Simulation summary

Compound; Space group; Theory; Magnetization M [μ_B/atom]
Al2N4Ra3; Pnna; GGA-PBEsol; 0.00
Au3Hg2PdTl; R-3m; GGA-PBE; 0.00